Computed values

Task: estimate the r²SCAN result for hexagonal GaLiSn [P63mc, no. 186].
Answer: ρ_calc 5.16 g/cm3, energy above the lowest-energy combination of other phases 14 meV per atom, cohesive energy per atom 2.86 eV atom⁻¹ and N(EF) 0.067 per eV per atom

Q: What does r²SCAN give for orthorhombic BaBiLi [Pnma, no. 62]?
A: The calculated Eg is 0.82 eV.

Q: What does r²SCAN give for BeHBO3 [Cc]?
A: The average volume per atom is 7.0 A^3/atom.

Task: estimate the r²SCAN result for Sc5Ga3 [I4/mcm] (no spin).
Answer: average volume per atom 20.2 A^3/atom

Task: estimate the r²SCAN result for NdCu3Ru4O12 [Im-3].
Answer: bulk modulus 238 GPa

Task: estimate the r²SCAN result for rhombohedral Cl3CrK4Se2 [R-3m, no. 166] (remark: the magnetic order is undecided).
Answer: net spin moment 0.30 Bohr magnetons per atom

Q: What does r²SCAN give for WCrB4 [P6/mmm]?
A: The bulk modulus is 271 GPa.

Task: estimate the GGA-PBE result for rhombohedral Ba6EuS7 [R-3, no. 148].
Answer: net spin moment 0.50 Bohr magnetons per atom